## Ag2Y5Sb (space group I4/mcm)
r2SCAN meta-GGA results
imaginary dielectric function ε_2 (interband only) at 0.5 eV: 58
imaginary dielectric function ε_2 (interband only) at 0.75 eV: 49
imaginary dielectric function ε_2 (interband only) at 1 eV: 39
imaginary dielectric function ε_2 (interband only) at 1.25 eV: 26
imaginary dielectric function ε_2 (interband only) at 1.5 eV: 19
imaginary dielectric function ε_2 (interband only) at 2 eV: 11

## Ni2AsSe3 (space group P-3m1)
r2SCAN+rVV10 results
imaginary dielectric function ε_2 (interband only) at 3 eV: 10
imaginary dielectric function ε_2 (interband only) at 5 eV: 4.9

## SrYIn2 (space group P4/mmm)
r2SCAN meta-GGA results
imaginary dielectric function ε_2 (interband only) at 0.5 eV: 32
imaginary dielectric function ε_2 (interband only) at 0.75 eV: 28
imaginary dielectric function ε_2 (interband only) at 1 eV: 21
imaginary dielectric function ε_2 (interband only) at 1.25 eV: 20
imaginary dielectric function ε_2 (interband only) at 1.5 eV: 21
imaginary dielectric function ε_2 (interband only) at 2 eV: 24

## Ga2Au10Sr (space group Fmmm)
r2SCAN meta-GGA results
imaginary dielectric function ε_2 (interband only) at 3 eV: 6.7
imaginary dielectric function ε_2 (interband only) at 5 eV: 4.9

## Ti2NbSnN (space group Cmcm)
r2SCAN meta-GGA results
imaginary dielectric function ε_2 (interband only) at 3 eV: 15
imaginary dielectric function ε_2 (interband only) at 5 eV: 11

## Os2Ca2I (space group P63/mmc)
r2SCAN+rVV10 results
imaginary dielectric function ε_2 (interband only) at 3 eV: 5.1
imaginary dielectric function ε_2 (interband only) at 5 eV: 7.9

## GaZn2Au2 (space group Pmmn)
r2SCAN meta-GGA results
imaginary dielectric function ε_2 (interband only) at 0.5 eV: 88
imaginary dielectric function ε_2 (interband only) at 0.75 eV: 54
imaginary dielectric function ε_2 (interband only) at 1 eV: 41
imaginary dielectric function ε_2 (interband only) at 1.25 eV: 25
imaginary dielectric function ε_2 (interband only) at 1.5 eV: 17
imaginary dielectric function ε_2 (interband only) at 2 eV: 9.8

## ThGeN (space group P21/m)
r2SCAN meta-GGA results
imaginary dielectric function ε_2 (interband only) at 3 eV: 11
imaginary dielectric function ε_2 (interband only) at 5 eV: 11